First-principles data

[DD-RSH-CAM] α-PbO2-type GeO₂ (Pbcn): calculated VBM–CBM gap = 5.6 eV; vs experimental value: GeO2 (rutile, P42/mnm): band gap 4.68 eV
[DD-RSH-CAM] In₂SSeTe (Cm): calculated VBM–CBM gap = 1.5 eV